When a neutral S interstitial in In5S8 (I-4m2) (26-atom cell) is calculated with BEEF-vdW, the density of states within about 0.4 eV of the Fermi level is 0.076 states/eV per atom.
When a neutral Ag vacancy in Pd3Ag (Cmmm) (32-atom cell, Ag-rich) is calculated with GGA-PBEsol, the defect formation energy is 1.44 eV.